Calculated properties

zinc-blende SiGe, Si(i) defect, an ordered alloy, charge +1, spin 1/2, about C1 symmetry, nucleus: Si with 4 Si at 2.34 to 2.41 Å and 1 Ge at 2.74 Å, part of the defect, 2.41 Å from the atom with the most spin | PBEsol on HSE06 geometries (remark: this charge is never the stable one; sensitive to the k-mesh) | spin-up minus spin-down electron count in the atom's Voronoi cell: 0.012 electrons
mixed H/I-terminated Ge(111), made from the one-H-per-top-Ge-atom surface by replacing 0.8 H per nm² with I, reaction H(surface) + 1/2 I2(g) → I(surface) + 1/2 H2(g), 1.25 nm^2 surface supercell | r²SCAN+rVV10 (remark: this method missed its lab check on metals) | ΔE_r averaged over coverage from 0 to this value: -1.12 eV
intermediate in the aqueous cleavage of the Si-H bond of Si(OSiH3)3-H (a cluster model of silicon's native oxide) by water (helped by HF), 3 further explicit waters, etchant at 1 mol/L, associative path; at this point: adduct | B3LYP-D4/C-PCM | silicon–hydrogen separation along the bond to the leaving group: 1.484 Å
Si2=N• dangling bond near the Si3N4/Si(001) interface, 0.1 Å into the amorphous Si3N4 from interface 1, total charge 0, reaction: N-H → bare N + H in a nearby bond | HSE06 + transition-state theory with a kT/h prefactor (remark: one path at one site in one model; not checked against measurements) | log10 of the ZPE-corrected forward rate constant in s⁻¹ at 125 °C: -16.4 | log10 of the ZPE-corrected forward rate constant in s⁻¹ at 400 °C: -4.2 | log10(k_reverse [s⁻¹]) at 125 °C, incl. ZPE: 4.2 | log10(k_reverse [s⁻¹]) at 400 °C, incl. ZPE: 8.0
monoclinic hafnium(IV) oxide (P2_1/c), As(O) defect, 3-coordinate O site, mean O–Hf bond length 2.08 Å, spin-only moments 0 μB (charge +1) and 1 μB (charge 0) | HISS (remark: it has rearranged away from the named sites; a lower electronic state was found; one charge is never the lowest (negative U); the host also self-traps holes; such values missed their lab check) | emission linewidth at 0 K for hole capture by the 0 charge state: 0.47 eV
polar orthorhombic (space group No. 29) Hf0.5Zr0.5O2 co-substituted with Y (3.12% of cation sites) and Gd (3.12% of cation sites) plus compensating O-site vacancies (1.56% of O sites), stress-free, single Hf15Zr15YGdO63 special quasirandom structure, lowest-barrier path found without constraints for polarization reversal in 32 formula units | HSE06 on r²SCAN+rVV10 geometries (remark: 4f levels left out) | calculated energy band gap (at the transition state): 5.3 eV
aqueous half-reaction [Cu(C2H7NO)(H2O)4]²⁺ + e⁻ ⇌ [Cu(C2H7NO)(H2O)2]⁺ + 2 H2O, ligand, in any protonation state: ethanolamine | r²SCAN-D4/SMD//B3LYP-D4 with no outer waters and a literature proton hydration energy (remark: the same calculation in ωB97M-V/SMD missed its lab check; the method's mean absolute error on like measurements is 0.26 V) | standard-state reduction potential referenced to SHE: 0.15 V
amorphous SiO2 with one OH group per six Si atoms (Si36O75H6 model), one Kr atom | r²SCAN+rVV10 (remark: not checked against measurements; the glass is a bond-switching model) | binding energy at the deepest site in the host (free gas as zero, negative if bound, median across 5 cells): -0.30 eV | E_sol + ΔZPE (lowest-energy site, free-gas reference, negative if bound, median of 5 cells): -0.29 eV